We ran PBE+U on BiFeTa₂O₈ (bismuth iron tantalum oxide) [Cm] (+2% [010] uniaxial strain) and found that its total magnetic moment per atom is 0.42 μB/atom.

When ScBiFe₂O₆ (scandium bismuth iron oxide) [R3] (ferromagnetic) is calculated with r2SCAN+rVV10, the total magnetic moment per atom is 1.00 μB/atom.